First-principles data

r²SCAN+rVV10 run on InGaSTe [R3m] (remark: doubtful: it includes the strain energy of another functional's geometry) finished: formation energy per atom = -0.6 eV/atom
PET-OMat-S (machine-learned potential) run on hexagonal Co2 Cu3 Mo1 [P-6m2] finished: formation energy per atom = 0.3 eV/atom
rev-vdW-DF2 run on trigonal F2 O6 P2 Sn1 [P-3] finished: formation energy per atom = -2.3 eV/atom
SevenNet-0 (machine-learned potential) run on orthorhombic Ge3 Pb1 S4 [Pmmm] finished: formation energy per atom = -0.2 eV/atom
PET-MAD-S 1.6 (machine-learned potential) run on rhombohedral C3 Ge3 Sn4 [R3m] finished: formation energy per atom = 0.7 eV/atom
optB88-vdW run on NbW2Se6 [Cm] (remark: doubtful: it includes the strain energy of another functional's geometry) finished: formation energy per atom = -0.6 eV/atom
optB88-vdW run on trigonal Co3 Cu1 In2 [P3m1] (remark: doubtful: it includes the strain energy of another functional's geometry) finished: formation energy per atom = 0.5 eV/atom
AM05 run on hexagonal indium monoantimonide [P-6m2] finished: formation energy per atom = 0.1 eV/atom [observed: InSb (F-43m): formation enthalpy -30.5 kJ/mol (298.15 K)]
WC run on tetragonal Co1 Mg1 Pb1 [P4/nmm] (remark: doubtful: it includes the strain energy of another functional's geometry) finished: formation energy per atom = 0.1 eV/atom
PBEsol+D3(BJ) run on CaBiO3 [R-3] (remark: doubtful: it includes the strain energy of another functional's geometry) finished: formation energy per atom = -2.0 eV/atom
SevenNet-0 (machine-learned potential) run on HfIrPd [Cmcm] (remark: doubtful: it relaxed to a cell whose proportions differ from the given one's by over 8%) finished: formation energy per atom = -0.9 eV/atom
r2SCAN run on Ce3FeIn [Pm-3m] finished: formation energy per atom = -0.1 eV/atom
SOGGA11 run on rhombohedral Fe1 Hg1 La2 O6 [R3], R3 ordered phase, 43% dissimilar pairs (remark: doubtful: it includes the strain energy of another functional's geometry) finished: formation energy per atom = -1.7 eV/atom
r2SCAN run on Ga3AlN2As2 [Pm] finished: formation energy per atom = -0.3 eV/atom
MACE-MPA-0 (machine-learned potential) run on hexagonal Pt2 Si2 Sn1 [P6_3/mmc] finished: formation energy per atom = -0.6 eV/atom
TM run on YNiMn [Pmma] finished: formation energy per atom = 0.1 eV/atom
r²SCAN+D3(BJ)-ATM run on Ca6SO2F6 [P-31m] finished: formation energy per atom = -3.7 eV/atom
PET-MAD-S 1.6 (machine-learned potential) run on monoclinic Al3 S1 Se2 [C2/c] finished: formation energy per atom = -0.6 eV/atom
PET-OMat-S (machine-learned potential) run on Cr6CSe2 [C2/m] finished: formation energy per atom = 0.0 eV/atom
r2SCAN run on orthorhombic C2 Ti1 V2 [Immm] finished: formation energy per atom = -0.8 eV/atom
SevenNet-0 (machine-learned potential) run on cubic Co1 Ge1 Ni2 [F-43m] finished: formation energy per atom = -0.2 eV/atom
r2SCAN run on monoclinic Bi2 Cu2 In1 [P2_1/m] (remark: doubtful: it includes the strain energy of another functional's geometry) finished: formation energy per atom = 0.2 eV/atom
r2SCAN run on rhombohedral Ag1 Co3 Cu2 In2 [R3m] finished: formation energy per atom = 0.2 eV/atom
HSE06 run on rhombohedral Hg1 Te7 Zn6 [R3m] finished: formation energy per atom = -0.6 eV/atom